DFT results

Calculations on MnNi₂O₆ [P3̄1m] with MGGAC (remark: doubtful) yield a m_h* (harmonic average over directions) of 3.560 m₀.
Calculations on CaScAu₂Ga₂ [P3̄m1] (at a pressure of 4 GPa) with HSE06 yield a theoretical band gap of 0.00 eV.
Calculations on Ti₃GeTe₈ [P2] with r²SCAN yield a mean separation ⟨d⟩ between germanium and its 6 closest neighbors of 2.899 Å and a mean separation ⟨d⟩ between titanium and its 6 closest neighbors of 2.760 Å.
Calculations on CdPbF6 [R-3] (-1.5% biaxial strain in the (0001) plane) with OFR2 yield an average volume per atom of 14.9 Å^3/atom.